DFT results

When Co$_5$Ge (C2/m) is calculated with DFT (r2SCAN), the bulk elastic modulus is 189 GPa. When Ti$_8$Ta$_{18}$Mn (Im-3m) is calculated with DFT (r2SCAN), the bulk elastic modulus is 160 GPa. When Mg$_3$MoN$_4$ (C2) is calculated with DFT (r2SCAN), the bulk elastic modulus is 158 GPa. When β-tellurium(IV) oxide is calculated with r²SCAN+rVV10, the bulk elastic modulus is 38 GPa. Experimentally, it has a bulk modulus of 51.3 GPa (orthorhombic).